{"compound": "Y-124 (Ba2Cu4O8Y)", "method": "r2SCAN+rVV10", "density of states within about 0.4 eV of the Fermi level [states/eV per atom]": 0.213}
{"compound": "BaHf4S8", "space_group": "R-3m", "system": "neutral native Hf interstitial, 26-atom simulation cell", "method": "r2SCAN", "density of states within about 0.4 eV of the Fermi level [states/eV per atom]": 0.335}
{"compound": "CGaTi2 MAX phase", "space_group": "P63/mmc", "system": "As-on-Ga substitution, sublattice concentration 1/8", "method": "BEEF-vdW", "density of states within about 0.4 eV of the Fermi level [states/eV per atom]": 0.364}
{"compound": "Ga6HfNi6", "space_group": "C2/m", "method": "PBEsol", "density of states within about 0.4 eV of the Fermi level [states/eV per atom]": 0.595}
{"compound": "Cu7Y3Zn2", "space_group": "C2/m", "system": "neutral Cu vacancy (6-fold site), 36-atom simulation cell", "method": "PBEsol", "density of states within about 0.4 eV of the Fermi level [states/eV per atom]": 0.576}
{"compound": "Co2Cu3Zr3", "space_group": "P31m", "system": "neutral Zr vacancy, 24-atom simulation cell", "method": "HSE06", "density of states within about 0.4 eV of the Fermi level [states/eV per atom]": 0.557}
{"compound": "Cr2MnPd9", "space_group": "P4/mmm", "system": "Zn substituting for Pd (site 3 of 4), 1 in 36", "method": "r2SCAN", "density of states within about 0.4 eV of the Fermi level [states/eV per atom]": 1.083, "spin polarisation near the Fermi level [%]": 33.84, "largest spin moment on one atom [μB]": 4.310}
{"compound": "C2GeSnTi4", "space_group": "P-6m2", "system": "Zn-on-Sn substitution, sublattice concentration 1/4", "method": "LDA", "density of states within about 0.4 eV of the Fermi level [states/eV per atom]": 0.416}
{"compound": "Hf2VSnSe8", "space_group": "P2/m", "method": "GAM", "remark": "not the ground state", "density of states within about 0.4 eV of the Fermi level [states/eV per atom]": 0.442, "spin polarisation near the Fermi level [%]": 54.11, "largest spin moment on one atom [μB]": 1.607}
{"compound": "SSe4TeZr3", "space_group": "P3m1", "system": "neutral Te on the Se site (site 3 of 4), 36-atom simulation cell", "method": "r2SCAN", "density of states within about 0.4 eV of the Fermi level [states/eV per atom]": 0.154}
{"compound": "Nb3Si5C8", "space_group": "P3m1", "system": "Sb substituting for Si (site 5 of 5), 6.67% Sb", "method": "r2SCAN", "density of states within about 0.4 eV of the Fermi level [states/eV per atom]": 0.336}
{"compound": "Hf5MoSi4", "space_group": "P4/m", "method": "r2SCAN", "density of states within about 0.4 eV of the Fermi level [states/eV per atom]": 0.425}
{"compound": "Nb2PdSSe5", "space_group": "Cm", "method": "rVV10", "density of states within about 0.4 eV of the Fermi level [states/eV per atom]": 0.219, "energy of mixing from PdNb2S6 and PdNb2Se6 in the C2/m structure [meV/atom]": -1.170}
{"compound": "La2Ni3Pd3Au", "space_group": "Cm", "method": "WC", "density of states within about 0.4 eV of the Fermi level [states/eV per atom]": 0.796}
{"compound": "Y2Ir4CuP3", "space_group": "P-4m2", "system": "C substituting for P (4-fold site), 1 in 12", "method": "HSE06", "density of states within about 0.4 eV of the Fermi level [states/eV per atom]": 0.206}
{"compound": "C5Nb2Si2Zr", "space_group": "P3m1", "system": "Sn-on-C substitution (next to 4 Nb), sublattice concentration 1/20", "method": "r2SCAN+SOC", "density of states within about 0.4 eV of the Fermi level [states/eV per atom]": 0.242}
{"compound": "Ag4Cu", "space_group": "C2/m", "system": "neutral Ag vacancy, 30-atom cell", "method": "optB88-vdW", "density of states within about 0.4 eV of the Fermi level [states/eV per atom]": 0.277}
{"compound": "Pt4Sc5Sn", "space_group": "P4/mmm", "system": "Zr-on-Sc substitution (site 3 of 3), sublattice concentration 1/20", "method": "optB88-vdW", "density of states within about 0.4 eV of the Fermi level [states/eV per atom]": 0.723}
{"compound": "C9Mo16Nb2", "space_group": "C2", "system": "middle dopant pair", "method": "HSE06", "density of states within about 0.4 eV of the Fermi level [states/eV per atom]": 0.462}
{"compound": "Al4Ni2TiZn", "space_group": "I4/mmm", "system": "vanadium-on-Ti substitution, sublattice concentration 1/4", "method": "PBEsol", "remark": "doubtful: it relaxed to a cell whose proportions differ from the given one's by over 8%", "density of states within about 0.4 eV of the Fermi level [states/eV per atom]": 0.397}
{"compound": "AuCaLaZn", "space_group": "F-43m", "method": "r2SCAN", "density of states within about 0.4 eV of the Fermi level [states/eV per atom]": 0.648}
{"compound": "GeNb2Pd2Si", "space_group": "Pmn21", "method": "r2SCAN", "density of states within about 0.4 eV of the Fermi level [states/eV per atom]": 0.542, "energy of mixing from NbPdSi and NbPdGe in the Pnma structure [meV/atom]": 1.259}
{"compound": "GaNi2Ru2Y4", "space_group": "Cm", "method": "optB88-vdW", "density of states within about 0.4 eV of the Fermi level [states/eV per atom]": 0.760}
{"compound": "SrMgCu2", "space_group": "P63/mmc", "system": "neutral Cu-on-Mg antisite, 32-atom cell", "method": "r2SCAN-L", "density of states within about 0.4 eV of the Fermi level [states/eV per atom]": 0.463}